| Crystal | System | Method | Remark | Shortest Cl-Si distance from the solute [Å] | Shortest Cl-N distance from the solute [Å] | Bader charge of solute Cl [e] | Cl solute Voronoi volume [Å3] |
|---|---|---|---|---|---|---|---|
| Ni-site Cl at the NiSi2(111)–TiN(111) coincidence interface with Si and N terminations, respectively | most stable site, one solute atom per 0.88 nm², matched at 7:12 surface cells, rotated by 10.9°, TiN strained by -2.8% and -2.8% | r²SCAN | an idealized interface, with no sites tried inside the TiN | 2.33 | 2.92 | -0.79 | 19.4 |